Calculated properties

* LaHfPt (001) surface in P4/nmm: r²SCAN γ_surf 0.92 J/m^2
* Ru3Si in P4/mmm, (102) surface: r²SCAN γ_surf 2.23 J/m^2
* Er4Pd3Cu (111) surface in Im-3m: r²SCAN γ_surf 1.33 J/m^2
* Tm2Ni2In (061) surface in Cmmm, spin-paired calculation: r²SCAN γ_surf 1.40 J/m^2
* 2H-AgGaO2 (10-10) surface: r2SCAN+U+rVV10 γ_surf 1.08 J/m^2
* BiZr2O2 (102) surface in I4/mmm: r2SCAN+rVV10 γ_surf 1.29 J/m^2
* rhombohedral GeTe (01-12) surface: r²SCAN γ_surf 0.22 J/m^2
* Sr2Hf3O8 (31-1) surface in C2/m: r2SCAN+rVV10 γ_surf 1.05 J/m^2
* Ag2Zn(CO3)2 (10-11) surface in R-3: r²SCAN γ_surf 0.51 J/m^2
* Mg4Al in Immm, (017) surface: r2SCAN+rVV10 γ_surf 0.78 J/m^2
* HoNiGa2 (112) surface in Cmcm, spin-paired calculation: r²SCAN γ_surf 1.44 J/m^2
* MgCoAl4 in Cmcm, (021) surface: r²SCAN γ_surf 1.30 J/m^2
* MoSi2-type Ti2Zn (103) surface in I4/mmm: r²SCAN γ_surf 2.03 J/m^2
* Co3AlSi5 (100) surface in C2/c, spin-paired calculation: r²SCAN γ_surf 1.86 J/m^2
* Sc4Ti3O12 (10-4) surface in P-1: r²SCAN γ_surf 0.90 J/m^2
* SrZnO2 (012) surface in Pnma: r2SCAN+rVV10 γ_surf 1.30 J/m^2